crystal & case & functional & remark & result \\
\hline
amorphous In-Ga-O with In:Ga = 1:5 & O atom (neighbours Ga at 1.84 Å (which has 4 O), In at 2.10 Å (6 O), In at 2.17 Å (5 O)), quenched sample no. 5, free of defects, convolved with a 1 eV broadening function, energies calibrated on the observed peak of ZnO & LAK with a full core hole on r²SCAN geometries & such values missed their lab check; a learned potential made the glass & onset of the O K-edge absorption (where the cross-section reaches 0.25 Mb) 531.77 eV; centroid of the O K-edge absorption (over 528 to 548 eV) 538.47 eV; peak energy of the O K-edge absorption (1st of 4 peaks) 533.1 eV; peak energy of the O K-edge absorption (2nd of 4 peaks) 535.3 eV; peak energy of the O K-edge absorption (3rd of 4 peaks) 537.9 eV; peak energy of the O K-edge absorption (4th of 4 peaks) 544.0 eV \\
amorphous Ga-Zn-O with Ga:Zn = 1:2 & O atom (of a hydroxyl; neighbours Zn at 2.03 Å (which has 4 O), Zn at 2.12 Å (4 O), Zn at 2.13 Å (4 O); H at 0.972 Å; 0.97 Å from the defect) at interstitial H (charge +1; as a hydroxyl; nearest metals Zn at 2.5 Å, Zn at 2.5 Å, Zn at 2.5 Å, Zn at 2.9 Å and Ga at 2.9 Å), broadening width 1 eV, energies corrected to reproduce the experimental peak in ZnO & r²SCAN with half a core hole & such values missed their lab check; a learned potential made the glass & onset of the O K-edge absorption (where the cross-section reaches 0.25 Mb) 533.82 eV; centroid of the O K-edge absorption (over 528 to 548 eV) 539.94 eV; peak energy of the O K-edge absorption (1st of 2 peaks) 539.3 eV; peak energy of the O K-edge absorption (2nd of 2 peaks) 543.8 eV \\
amorphous 1:4:1 indium-gallium-zinc oxide & O atom (neighbours Ga at 1.90 Å (which has 4 O), Ga at 1.92 Å (4 O), In at 2.08 Å (4 O); 2.44 Å from the defect) at an O vacancy (charge 0; the missing O was bonded to 3 Ga; nearest metals Ga at 1.4 Å, Ga at 1.7 Å, Ga at 2.0 Å, Ga at 3.3 Å and Ga at 3.7 Å), broadening width 1 eV, energies corrected to reproduce the experimental peak in ZnO & r²SCAN with a full core hole & such values missed their lab check; a learned potential made the glass; includes a lasting rearrangement of the glass & onset of the O K-edge absorption (where the cross-section reaches 0.25 Mb) 532.49 eV; centroid of the O K-edge absorption (over 528 to 548 eV) 538.41 eV; peak energy of the O K-edge absorption (1st of 4 peaks) 533.8 eV; peak energy of the O K-edge absorption (2nd of 4 peaks) 535.5 eV; peak energy of the O K-edge absorption (3rd of 4 peaks) 537.3 eV; peak energy of the O K-edge absorption (4th of 4 peaks) 544.5 eV \\
amorphous In-Zn oxide (In:Zn = 1:1) & O atom (neighbours Zn at 1.96 Å (which has 4 O), In at 2.09 Å (4 O), In at 2.14 Å (6 O), Zn at 2.22 Å (5 O)), defect-free, quenched sample 5, 1 eV broadening, energy scale calibrated to ZnO's measured peak & LAK with a full core hole on r²SCAN geometries & such values missed their lab check; a learned potential made the glass & onset of the O K-edge absorption (where the cross-section reaches 0.25 Mb) 531.34 eV; centroid of the O K-edge absorption (over 528 to 548 eV) 538.32 eV; peak energy of the O K-edge absorption (1st of 2 peaks) 536.3 eV; peak energy of the O K-edge absorption (2nd of 2 peaks) 546.1 eV \\
amorphous 3:1:1 indium-gallium-zinc oxide & O atom (neighbours Ga at 1.98 Å (which has 4 O), In at 2.05 Å (4 O), In at 2.06 Å (5 O), Zn at 2.11 Å (4 O); 1.87 Å from the defect) at an O vacancy (charge +2; the missing O was bonded to 3 In and 1 Zn; nearest metals Zn at 2.1 Å, In at 2.3 Å, In at 2.4 Å, In at 2.6 Å and Ga at 3.8 Å), broadening width 1 eV, energies corrected to reproduce the experimental peak in ZnO & LAK with a full core hole on r²SCAN geometries & such values missed their lab check; a learned potential made the glass & onset of the O K-edge absorption (where the cross-section reaches 0.25 Mb) 532.26 eV; centroid of the O K-edge absorption (over 528 to 548 eV) 538.41 eV; peak energy of the O K-edge absorption (1st of 2 peaks) 535.4 eV; peak energy of the O K-edge absorption (2nd of 2 peaks) 537.6 eV \\
amorphous Ga-Zn-O with Ga:Zn = 1:5 & O atom (neighbours Zn at 1.93 Å (which has 4 O), Zn at 1.95 Å (3 O), Ga at 1.96 Å (4 O), Zn at 1.97 Å (4 O); 2.86 Å from the defect) at an O vacancy (charge +2; the missing O was bonded to 4 Zn; nearest metals Zn at 2.4 Å, Zn at 2.5 Å, Zn at 2.5 Å, Zn at 2.7 Å and Zn at 3.6 Å), broadening width 1 eV, energies corrected to reproduce the experimental peak in ZnO & r²SCAN with a full core hole & such values missed their lab check; a learned potential made the glass & onset of the O K-edge absorption (where the cross-section reaches 0.25 Mb) 532.40 eV; centroid of the O K-edge absorption (over 528 to 548 eV) 539.04 eV; peak energy of the O K-edge absorption (1st of 4 peaks) 534.7 eV; peak energy of the O K-edge absorption (2nd of 4 peaks) 536.5 eV; peak energy of the O K-edge absorption (3rd of 4 peaks) 538.2 eV; peak energy of the O K-edge absorption (4th of 4 peaks) 546.7 eV \\
amorphous In-Zn-O with In:Zn = 5:1 & O atom (of those within 4 Å) whose 1s level changes most at an O vacancy (charge 0) & LAK with a full core hole on r²SCAN geometries & such values missed their lab check; a learned potential made the glass; most sites may ionize in a larger cell; some sites aren't minima in HSE06; some sites include a lasting rearrangement of the glass & onset of the O K-edge absorption (where the cross-section reaches 0.25 Mb, with 1 eV broadening, calibrated to ZnO's measured peak, mean over the 8 sites where it's bonded to 3 In and 1 Zn) 531.38 eV; onset of the O K-edge absorption (where the cross-section reaches 0.25 Mb, with 1 eV broadening, calibrated to ZnO's measured peak, mean over the 4 sites where it's bonded to 4 In) 531.24 eV; centroid of the O K-edge absorption (over 528 to 548 eV, with 1 eV broadening, calibrated to ZnO's measured peak, mean over 21 sites) 538.25 eV; centroid of the O K-edge absorption (over 528 to 548 eV, with 1 eV broadening, calibrated to ZnO's measured peak, lowest of 21 sites) 537.69 eV; centroid of the O K-edge absorption (over 528 to 548 eV, with 1 eV broadening, calibrated to ZnO's measured peak, highest of 21 sites) 538.63 eV; scatter (1σ) of the centroid of the O K-edge absorption (over 21 sites) 0.26 eV \\
amorphous In-Ga oxide (In:Ga = 3:1) & O atom (neighbours Ga at 1.98 Å (which has 4 O), Ga at 2.08 Å (5 O), In at 2.24 Å (5 O), In at 2.29 Å (5 O); 2.19 Å from the defect) at an O vacancy (charge +2; the missing O was bonded to 2 In and 1 Ga; nearest metals In at 2.3 Å, Ga at 2.3 Å, In at 2.4 Å, Ga at 3.2 Å and In at 3.4 Å), 1 eV broadening, energy scale calibrated to ZnO's measured peak & r²SCAN with half a core hole & such values missed their lab check; a learned potential made the glass; includes a lasting rearrangement of the glass & onset of the O K-edge absorption (where the cross-section reaches 0.25 Mb) 531.45 eV; centroid of the O K-edge absorption (over 528 to 548 eV) 538.41 eV; peak energy of the O K-edge absorption (1st of 2 peaks) 534.0 eV; peak energy of the O K-edge absorption (2nd of 2 peaks) 538.8 eV \\
amorphous 3:1:2 indium-gallium-zinc oxide & O atom (of a hydroxyl; neighbours Zn at 1.88 Å (which has 4 O), Zn at 1.97 Å (5 O); H at 0.972 Å; 0.97 Å from the defect) at interstitial H (charge +1; as a hydroxyl; nearest metals Zn at 2.3 Å, Zn at 2.5 Å, Zn at 2.8 Å, Ga at 3.1 Å and Zn at 3.1 Å), broadening width 1 eV, energies corrected to reproduce the experimental peak in ZnO & LAK with a full core hole on r²SCAN geometries & such values missed their lab check; a learned potential made the glass & onset of the O K-edge absorption (where the cross-section reaches 0.25 Mb) 533.58 eV; centroid of the O K-edge absorption (over 528 to 548 eV) 539.31 eV; peak energy of the O K-edge absorption (the only peak) 536.8 eV \\
amorphous Ga-Zn-O with Ga:Zn = 1:1 & O atom (neighbours Ga at 1.87 Å (which has 4 O), Ga at 1.89 Å (4 O), Ga at 1.91 Å (3 O); 2.98 Å from the defect) at an O vacancy (charge 0; the missing O was bonded to 1 Ga and 2 Zn; nearest metals Ga at 1.4 Å, Zn at 1.5 Å, Zn at 1.8 Å, Ga at 3.3 Å and Ga at 3.4 Å), broadening width 1 eV, energies corrected to reproduce the experimental peak in ZnO & LAK with a full core hole on r²SCAN geometries & such values missed their lab check; a learned potential made the glass & onset of the O K-edge absorption (where the cross-section reaches 0.25 Mb) 532.65 eV; centroid of the O K-edge absorption (over 528 to 548 eV) 538.68 eV; peak energy of the O K-edge absorption (the only peak) 537.4 eV \\
amorphous 2:1:1 indium-gallium-zinc oxide & O atom (neighbours In at 2.08 Å (which has 5 O), In at 2.10 Å (4 O), In at 2.27 Å (4 O), In at 2.30 Å (5 O); 2.69 Å from the defect) at an O vacancy (charge 0; the missing O was bonded to 3 In and 1 Zn; nearest metals Zn at 1.5 Å, In at 2.1 Å, In at 2.1 Å, In at 2.6 Å and In at 3.5 Å), broadening width 1 eV, energies corrected to reproduce the experimental peak in ZnO & r²SCAN with half a core hole & such values missed their lab check; a learned potential made the glass; it may ionize in a larger cell & onset of the O K-edge absorption (where the cross-section reaches 0.25 Mb) 531.15 eV; centroid of the O K-edge absorption (over 528 to 548 eV) 538.31 eV; peak energy of the O K-edge absorption (1st of 3 peaks) 532.5 eV; peak energy of the O K-edge absorption (2nd of 3 peaks) 537.6 eV; peak energy of the O K-edge absorption (3rd of 3 peaks) 545.4 eV \\
amorphous 2:3:1 indium-gallium-zinc oxide & O atom (neighbours Ga at 1.82 Å (which has 4 O), Ga at 1.84 Å (4 O), Zn at 2.09 Å (5 O)), quenched sample no. 5, free of defects, convolved with a 1 eV broadening function, energies calibrated on the observed peak of ZnO & r²SCAN with a full core hole & such values missed their lab check; a learned potential made the glass & onset of the O K-edge absorption (where the cross-section reaches 0.25 Mb) 532.37 eV; centroid of the O K-edge absorption (over 528 to 548 eV) 538.91 eV; peak energy of the O K-edge absorption (1st of 4 peaks) 534.8 eV; peak energy of the O K-edge absorption (2nd of 4 peaks) 538.0 eV; peak energy of the O K-edge absorption (3rd of 4 peaks) 543.0 eV; peak energy of the O K-edge absorption (4th of 4 peaks) 545.9 eV \\
amorphous Ga-Zn-O with Ga:Zn = 5:1 & O atom (neighbours Ga at 1.83 Å (which has 4 O), Ga at 1.96 Å (5 O), Ga at 1.97 Å (5 O)), quenched sample no. 7, free of defects, convolved with a 1 eV broadening function, energies calibrated on the observed peak of ZnO & r²SCAN with a full core hole & such values missed their lab check; a learned potential made the glass & onset of the O K-edge absorption (where the cross-section reaches 0.25 Mb) 532.11 eV; centroid of the O K-edge absorption (over 528 to 548 eV) 539.11 eV; peak energy of the O K-edge absorption (1st of 3 peaks) 534.0 eV; peak energy of the O K-edge absorption (2nd of 3 peaks) 540.9 eV; peak energy of the O K-edge absorption (3rd of 3 peaks) 544.7 eV \\
amorphous 3:2:1 indium-gallium-zinc oxide & O atom (neighbours Ga at 1.86 Å (which has 4 O), In at 2.11 Å (5 O), In at 2.20 Å (6 O)), quenched sample no. 5, free of defects, convolved with a 1 eV broadening function, energies calibrated on the observed peak of ZnO & r²SCAN with a full core hole & such values missed their lab check; a learned potential made the glass & onset of the O K-edge absorption (where the cross-section reaches 0.25 Mb) 531.82 eV; centroid of the O K-edge absorption (over 528 to 548 eV) 538.24 eV; peak energy of the O K-edge absorption (1st of 4 peaks) 533.8 eV; peak energy of the O K-edge absorption (2nd of 4 peaks) 536.6 eV; peak energy of the O K-edge absorption (3rd of 4 peaks) 541.9 eV; peak energy of the O K-edge absorption (4th of 4 peaks) 544.2 eV \\
amorphous Ga-Zn oxide (Ga:Zn = 2:1) & O atom (neighbours Ga at 1.90 Å (which has 4 O), Ga at 1.91 Å (4 O), Ga at 1.92 Å (4 O)), defect-free, quenched sample 7, 1 eV broadening, energy scale calibrated to ZnO's measured peak & r²SCAN with half a core hole & such values missed their lab check; a learned potential made the glass & onset of the O K-edge absorption (where the cross-section reaches 0.25 Mb) 533.33 eV; centroid of the O K-edge absorption (over 528 to 548 eV) 538.90 eV; peak energy of the O K-edge absorption (1st of 2 peaks) 535.3 eV; peak energy of the O K-edge absorption (2nd of 2 peaks) 536.8 eV \\
amorphous In2O3 & hydroxyl's O at interstitial H (charge +1) & r²SCAN with half a core hole & such values missed their lab check; a learned potential made the glass; some sites aren't minima in HSE06; some sites include a lasting rearrangement of the glass & onset of the O K-edge absorption (where the cross-section reaches 0.25 Mb, with 1 eV broadening, calibrated to ZnO's measured peak, mean over 29 sites) 533.19 eV; onset of the O K-edge absorption (where the cross-section reaches 0.25 Mb, with 1 eV broadening, calibrated to ZnO's measured peak, lowest of 29 sites) 532.44 eV; onset of the O K-edge absorption (where the cross-section reaches 0.25 Mb, with 1 eV broadening, calibrated to ZnO's measured peak, highest of 29 sites) 534.17 eV; scatter (1σ) of the onset of the O K-edge absorption (over 29 sites) 0.42 eV; onset of the O K-edge absorption (where the cross-section reaches 0.25 Mb, with 1 eV broadening, calibrated to ZnO's measured peak, mean over the 6 sites where it's bonded to 2 In) 532.72 eV; onset of the O K-edge absorption (where the cross-section reaches 0.25 Mb, with 1 eV broadening, calibrated to ZnO's measured peak, mean over the 22 sites where it's bonded to 3 In) 533.31 eV \\
amorphous In-Ga-Zn oxide (In:Ga:Zn = 1:2:1) & O atom (neighbours Ga at 1.85 Å (which has 4 O), Ga at 1.86 Å (4 O), In at 2.16 Å (6 O)), defect-free, quenched sample 7, 1 eV broadening, energy scale calibrated to ZnO's measured peak & LAK with a full core hole on r²SCAN geometries & such values missed their lab check; a learned potential made the glass & onset of the O K-edge absorption (where the cross-section reaches 0.25 Mb) 532.60 eV; centroid of the O K-edge absorption (over 528 to 548 eV) 538.34 eV; peak energy of the O K-edge absorption (1st of 2 peaks) 534.1 eV; peak energy of the O K-edge absorption (2nd of 2 peaks) 537.4 eV \\
amorphous In-Ga-O with In:Ga = 1:2 & O atom (neighbours Ga at 1.92 Å (which has 5 O), In at 2.13 Å (6 O), In at 2.14 Å (6 O), In at 2.38 Å (6 O)), quenched sample no. 3, free of defects, convolved with a 1 eV broadening function, energies calibrated on the observed peak of ZnO & r²SCAN with half a core hole & such values missed their lab check; a learned potential made the glass & onset of the O K-edge absorption (where the cross-section reaches 0.25 Mb) 531.72 eV; centroid of the O K-edge absorption (over 528 to 548 eV) 538.93 eV; peak energy of the O K-edge absorption (1st of 3 peaks) 534.0 eV; peak energy of the O K-edge absorption (2nd of 3 peaks) 537.5 eV; peak energy of the O K-edge absorption (3rd of 3 peaks) 539.6 eV \\
amorphous In-Zn-O with In:Zn = 1:2 & O atom (of those within 4 Å) whose 1s level changes most at an O vacancy (charge +2) & LAK with a full core hole on r²SCAN geometries & such values missed their lab check; a learned potential made the glass; some sites aren't minima in HSE06; some sites include a lasting rearrangement of the glass & onset of the O K-edge absorption (where the cross-section reaches 0.25 Mb, with 1 eV broadening, calibrated to ZnO's measured peak, mean over the 10 sites where it's bonded to 1 In and 3 Zn) 531.54 eV; onset of the O K-edge absorption (where the cross-section reaches 0.25 Mb, with 1 eV broadening, calibrated to ZnO's measured peak, mean over the 5 sites where it's bonded to 4 Zn) 531.60 eV; centroid of the O K-edge absorption (over 528 to 548 eV, with 1 eV broadening, calibrated to ZnO's measured peak, mean over 31 sites) 538.32 eV; centroid of the O K-edge absorption (over 528 to 548 eV, with 1 eV broadening, calibrated to ZnO's measured peak, lowest of 31 sites) 537.62 eV; centroid of the O K-edge absorption (over 528 to 548 eV, with 1 eV broadening, calibrated to ZnO's measured peak, highest of 31 sites) 538.83 eV; scatter (1σ) of the centroid of the O K-edge absorption (over 31 sites) 0.23 eV \\
amorphous 10:1:1 indium-gallium-zinc oxide & O atom (neighbours In at 2.15 Å (which has 5 O), In at 2.15 Å (5 O), In at 2.16 Å (5 O), In at 2.26 Å (6 O)), quenched sample no. 5, free of defects, convolved with a 1 eV broadening function, energies calibrated on the observed peak of ZnO & r²SCAN with a full core hole & such values missed their lab check; a learned potential made the glass & onset of the O K-edge absorption (where the cross-section reaches 0.25 Mb) 531.82 eV; centroid of the O K-edge absorption (over 528 to 548 eV) 538.25 eV; peak energy of the O K-edge absorption (1st of 2 peaks) 533.8 eV; peak energy of the O K-edge absorption (2nd of 2 peaks) 538.6 eV \\
amorphous 5:1:3 indium-gallium-zinc oxide & O atom (neighbours Zn at 1.97 Å (which has 4 O), Zn at 2.10 Å (5 O), In at 2.10 Å (6 O), In at 2.15 Å (5 O)), quenched sample no. 6, free of defects, convolved with a 1 eV broadening function, energies calibrated on the observed peak of ZnO & r²SCAN with a full core hole & such values missed their lab check; a learned potential made the glass & onset of the O K-edge absorption (where the cross-section reaches 0.25 Mb) 531.68 eV; centroid of the O K-edge absorption (over 528 to 548 eV) 538.64 eV; peak energy of the O K-edge absorption (1st of 3 peaks) 534.2 eV; peak energy of the O K-edge absorption (2nd of 3 peaks) 537.4 eV; peak energy of the O K-edge absorption (3rd of 3 peaks) 541.5 eV \\
amorphous InGaZnO4 (cooled at 3 K/ps) & O atom (neighbours Zn at 1.96 Å (which has 4 O), Zn at 2.02 Å (4 O), Zn at 2.09 Å (4 O), In at 2.20 Å (6 O)), defect-free, quenched sample 7, 1 eV broadening, energy scale calibrated to ZnO's measured peak & r²SCAN with a full core hole & such values missed their lab check; a learned potential made the glass & onset of the O K-edge absorption (where the cross-section reaches 0.25 Mb) 532.05 eV; centroid of the O K-edge absorption (over 528 to 548 eV) 538.20 eV; peak energy of the O K-edge absorption (1st of 3 peaks) 534.1 eV; peak energy of the O K-edge absorption (2nd of 3 peaks) 536.5 eV; peak energy of the O K-edge absorption (3rd of 3 peaks) 542.8 eV \\
amorphous In-Ga-Zn oxide (In:Ga:Zn = 2:1:3) & O atom (neighbours In at 2.14 Å (which has 5 O), In at 2.24 Å (6 O), In at 2.26 Å (5 O), In at 2.30 Å (6 O)), defect-free, quenched sample 4, 1 eV broadening, energy scale calibrated to ZnO's measured peak & r²SCAN with a full core hole & such values missed their lab check; a learned potential made the glass & onset of the O K-edge absorption (where the cross-section reaches 0.25 Mb) 531.44 eV; centroid of the O K-edge absorption (over 528 to 548 eV) 538.16 eV; peak energy of the O K-edge absorption (1st of 3 peaks) 533.0 eV; peak energy of the O K-edge absorption (2nd of 3 peaks) 537.7 eV; peak energy of the O K-edge absorption (3rd of 3 peaks) 546.8 eV \\
amorphous 1:3:6 indium-gallium-zinc oxide & O atom (neighbours Ga at 1.88 Å (which has 4 O), Zn at 2.00 Å (4 O), Zn at 2.04 Å (4 O), Zn at 2.10 Å (4 O)), quenched sample no. 7, free of defects, convolved with a 1 eV broadening function, energies calibrated on the observed peak of ZnO & r²SCAN with half a core hole & such values missed their lab check; a learned potential made the glass & onset of the O K-edge absorption (where the cross-section reaches 0.25 Mb) 532.37 eV; centroid of the O K-edge absorption (over 528 to 548 eV) 538.87 eV; peak energy of the O K-edge absorption (the only peak) 536.9 eV \\
amorphous 1:1:2 indium-gallium-zinc oxide & O atom (neighbours Zn at 1.89 Å (which has 4 O), Zn at 1.91 Å (4 O), In at 2.03 Å (6 O)), quenched sample no. 5, free of defects, convolved with a 1 eV broadening function, energies calibrated on the observed peak of ZnO & r²SCAN with half a core hole & such values missed their lab check; a learned potential made the glass & onset of the O K-edge absorption (where the cross-section reaches 0.25 Mb) 531.60 eV; centroid of the O K-edge absorption (over 528 to 548 eV) 538.86 eV; peak energy of the O K-edge absorption (1st of 6 peaks) 533.9 eV; peak energy of the O K-edge absorption (2nd of 6 peaks) 535.9 eV; peak energy of the O K-edge absorption (3rd of 6 peaks) 538.3 eV; peak energy of the O K-edge absorption (4th of 6 peaks) 540.1 eV \\
amorphous In-Ga-O with In:Ga = 2:1 & O atom (neighbours Ga at 2.07 Å (which has 5 O), In at 2.15 Å (6 O), In at 2.23 Å (5 O), In at 2.30 Å (6 O)), quenched sample no. 5, free of defects, convolved with a 1 eV broadening function, energies calibrated on the observed peak of ZnO & r²SCAN with a full core hole & such values missed their lab check; a learned potential made the glass & onset of the O K-edge absorption (where the cross-section reaches 0.25 Mb) 531.86 eV; centroid of the O K-edge absorption (over 528 to 548 eV) 538.19 eV; peak energy of the O K-edge absorption (1st of 2 peaks) 534.0 eV; peak energy of the O K-edge absorption (2nd of 2 peaks) 539.4 eV \\
amorphous 2:2:1 indium-gallium-zinc oxide & O atom (neighbours Ga at 1.86 Å (which has 4 O), Zn at 1.95 Å (4 O), Zn at 1.97 Å (4 O)), quenched sample no. 5, free of defects, convolved with a 1 eV broadening function, energies calibrated on the observed peak of ZnO & r²SCAN with a full core hole & such values missed their lab check; a learned potential made the glass & onset of the O K-edge absorption (where the cross-section reaches 0.25 Mb) 532.32 eV; centroid of the O K-edge absorption (over 528 to 548 eV) 538.45 eV; peak energy of the O K-edge absorption (1st of 2 peaks) 535.5 eV; peak energy of the O K-edge absorption (2nd of 2 peaks) 538.9 eV \\
amorphous 4:1:1 indium-gallium-zinc oxide & O atom (neighbours Ga at 1.89 Å (which has 5 O), In at 2.27 Å (5 O), In at 2.28 Å (6 O), In at 2.34 Å (7 O)), quenched sample no. 6, free of defects, convolved with a 1 eV broadening function, energies calibrated on the observed peak of ZnO & r²SCAN with half a core hole & such values missed their lab check; a learned potential made the glass & onset of the O K-edge absorption (where the cross-section reaches 0.25 Mb) 531.79 eV; centroid of the O K-edge absorption (over 528 to 548 eV) 538.49 eV; peak energy of the O K-edge absorption (1st of 2 peaks) 533.6 eV; peak energy of the O K-edge absorption (2nd of 2 peaks) 537.5 eV \\
amorphous 5:1:6 indium-gallium-zinc oxide & O atom (neighbours Zn at 1.96 Å (which has 5 O), In at 2.09 Å (5 O), In at 2.14 Å (5 O), In at 2.40 Å (6 O)), quenched structure 7 without defects, reorganized into a lower-energy form, spectrum broadened by 1 eV, energy scale aligned using the measured ZnO peak & r²SCAN with a full core hole & such values missed their lab check; a learned potential made the glass & onset of the O K-edge absorption (where the cross-section reaches 0.25 Mb) 531.29 eV; centroid of the O K-edge absorption (over 528 to 548 eV) 538.59 eV; peak energy of the O K-edge absorption (1st of 5 peaks) 532.9 eV; peak energy of the O K-edge absorption (2nd of 5 peaks) 538.1 eV; peak energy of the O K-edge absorption (3rd of 5 peaks) 540.5 eV; peak energy of the O K-edge absorption (4th of 5 peaks) 543.9 eV \\
amorphous In-Ga-O with In:Ga = 1:1 & O atom (neighbours Ga at 2.01 Å (which has 5 O), In at 2.16 Å (5 O), In at 2.24 Å (4 O), In at 2.34 Å (6 O); 2.62 Å from the defect) at an O vacancy (charge +2; the missing O was bonded to 2 In and 1 Ga; nearest metals In at 2.3 Å, In at 2.4 Å, Ga at 3.3 Å, In at 3.4 Å and In at 3.6 Å), broadening width 1 eV, energies corrected to reproduce the experimental peak in ZnO & r²SCAN with a full core hole & such values missed their lab check; a learned potential made the glass & onset of the O K-edge absorption (where the cross-section reaches 0.25 Mb) 531.78 eV; centroid of the O K-edge absorption (over 528 to 548 eV) 538.16 eV; peak energy of the O K-edge absorption (1st of 2 peaks) 533.0 eV; peak energy of the O K-edge absorption (2nd of 2 peaks) 539.2 eV \\
amorphous 1:3:2 indium-gallium-zinc oxide & O atom (neighbours Ga at 1.84 Å (which has 4 O), Zn at 1.98 Å (4 O), Ga at 2.01 Å (5 O), Zn at 2.16 Å (5 O)), quenched sample no. 6, free of defects, convolved with a 1 eV broadening function, energies calibrated on the observed peak of ZnO & r²SCAN with half a core hole & such values missed their lab check; a learned potential made the glass & onset of the O K-edge absorption (where the cross-section reaches 0.25 Mb) 532.93 eV; centroid of the O K-edge absorption (over 528 to 548 eV) 539.14 eV; peak energy of the O K-edge absorption (1st of 3 peaks) 535.7 eV; peak energy of the O K-edge absorption (2nd of 3 peaks) 541.4 eV; peak energy of the O K-edge absorption (3rd of 3 peaks) 545.6 eV \\
amorphous 2:1:2 indium-gallium-zinc oxide & O atom (neighbours Ga at 1.89 Å (which has 5 O), Ga at 1.92 Å (5 O), In at 2.17 Å (5 O)), quenched sample no. 6, free of defects, convolved with a 1 eV broadening function, energies calibrated on the observed peak of ZnO & r²SCAN with a full core hole & such values missed their lab check; a learned potential made the glass & onset of the O K-edge absorption (where the cross-section reaches 0.25 Mb) 531.81 eV; centroid of the O K-edge absorption (over 528 to 548 eV) 538.76 eV; peak energy of the O K-edge absorption (1st of 4 peaks) 534.3 eV; peak energy of the O K-edge absorption (2nd of 4 peaks) 537.1 eV; peak energy of the O K-edge absorption (3rd of 4 peaks) 539.7 eV; peak energy of the O K-edge absorption (4th of 4 peaks) 546.7 eV \\